Calculated properties

Formula, Theory, Remark, Result
cubic ZnSe(110)/hexagonal BN(0001), r²SCAN+rVV10 with HSE06 band edges, -, valence offset (film less substrate) 0.629 eV; conduction offset (film less substrate) -2.55 eV
cubic Si(100)/hexagonal BeO(101̄0), r²SCAN+rVV10 with HSE06 band edges, -, valence offset (film less substrate) 4.77 eV; conduction offset (film less substrate) -3.71 eV
tetragonal TaO₂(100) on cubic ZnAl₂O₄(111), r²SCAN+rVV10, this method failed a lab check: work of separation, work of separation 1.50 J/m²
"Pmn21 Cu2ZnSiS4(110) on I4/mmm Ca4P2O(001), fit 2", r²SCAN+rVV10, -, work of separation 0.777 J/m²; shortest distance across 2.20 Å; interface dipole 0.947 eV
Pnma Na2S5(110) on Pm-3m SrZrO3(110), r²SCAN+rVV10, -, work of separation 0.566 J/m²; shortest distance across 2.14 Å; interface dipole -0.925 eV
"cubic Pt(100) on tetragonal Pt₂Si(101), coincidence cell 3", r²SCAN+rVV10, -, work of separation 3.41 J/m²; shortest distance across 2.42 Å; contact potential 0.748 eV
orthorhombic CuSe₂(010) on tetragonal CrO₂(110), r²SCAN+rVV10, -, work of separation 0.926 J/m²; shortest distance across 1.75 Å; contact potential -0.871 eV
orthorhombic MgB₄(001)/tetragonal Sr₂ZnN₂(110), r²SCAN+rVV10 with HSE06 band edges, -, valence offset (film less substrate) 1.66 eV; conduction offset (film less substrate) 0.714 eV